Calculated properties

r²SCAN predicts that K migration by the vacancy mechanism in TiB2 (P6/mmm) (on Ti's site, paired with a vacancy of Ti) has a Bader charge of K (in the lowest state) of 0.51 e, a magnetic moment of K (in the lowest state) of 0 μB, a relaxation volume (in the lowest state) of 10.1 Å³, a shortest K-B distance (in the lowest state) of 2.42 Å and a shortest K-Ti distance (in the lowest state) of 2.95 Å. r²SCAN gives vacancy-mediated K diffusion in MoSi2 (molybdenum disilicide) (I4/mmm, no. 139) (on Si's site, paired with a vacancy of Si) a Bader charge of K (in the lowest state) of 0.47 e, a magnetic moment of K (in the lowest state) of 0.03 μB, a relaxation volume (in the lowest state) of 8.3 Å³, a shortest K-Mo distance (in the lowest state) of 2.41 Å and a shortest K-Si distance (in the lowest state) of 2.69 Å. r²SCAN predicts that K diffusing interstitially in Ta4N5 (I4/m, no. 87) has a Bader charge of K (at the transition state) of 0.60 e, a magnetic moment of K (at the transition state) of 0 μB, a relaxation volume (at the transition state) of 22.4 Å³, a shortest K-N distance (at the transition state) of 2.30 Å and a shortest K-Ta distance (at the transition state) of 2.90 Å. r²SCAN predicts that interstitially incorporated K in amorphous W64B20N16 (relaxed from the largest voids, mean over sites) (remark: a learned potential made the glass) has a Bader charge of K (at rest) of 0.60 e, a Bader volume of K (at rest) of 13.2 Å³, a magnetic moment of K (at rest) of 0 μB and a distance from K to its nearest atom (at rest) of 2.40 Å.